{"compound": "VTiNb2O8", "space_group": "Cm", "method": "r²SCAN", "density of states N(E) averaged over approximately E_F ± 0.4 eV [states/eV per atom]": 0.235, "spin polarization near the Fermi level [%]": 52.05, "largest on-site spin moment [μB]": 1.353}
{"compound": "CaPbH4", "space_group": "Pmn2_1", "method": "PBEsol+D3(BJ)", "density of states N(E) averaged over approximately E_F ± 0.4 eV [states/eV per atom]": 0.040}
{"compound": "Ge4S4SeTe3", "space_group": "R3m", "method": "GGA-PBEsol", "density of states N(E) averaged over approximately E_F ± 0.4 eV [states/eV per atom]": 0.322}
{"compound": "Mo6BaS8", "space_group": "R-3", "system": "under biaxial strain of -1% in the (0001) plane", "method": "r²SCAN", "density of states N(E) averaged over approximately E_F ± 0.4 eV [states/eV per atom]": 0.463, "E(ε) − E(0) [meV/atom]": 1.477, "average in-plane stress (σ_xx + σ_yy)/2 (tensile > 0) [GPa]": -1.254}
{"compound": "NiCu2Se3", "space_group": "P-6m2", "system": "at p = 4.5 GPa", "method": "rVV10", "density of states N(E) averaged over approximately E_F ± 0.4 eV [states/eV per atom]": 0.635, "spin polarization near the Fermi level [%]": -11.02, "largest on-site spin moment [μB]": 0.319}
{"compound": "HfSi2C2Sn", "space_group": "P3m1", "method": "GGA-PBEsol", "density of states N(E) averaged over approximately E_F ± 0.4 eV [states/eV per atom]": 0.324}
{"compound": "IrRu2HfO8", "space_group": "C2/m", "method": "TPSS", "density of states N(E) averaged over approximately E_F ± 0.4 eV [states/eV per atom]": 0.608}
{"compound": "Re3MoS4Te4", "space_group": "R3m", "system": "under biaxial strain of +1.5% in the (0001) plane", "method": "GGA-PBE", "density of states N(E) averaged over approximately E_F ± 0.4 eV [states/eV per atom]": 0.266, "E(ε) − E(0) [meV/atom]": 3.905, "average in-plane stress (σ_xx + σ_yy)/2 (tensile > 0) [GPa]": 1.848}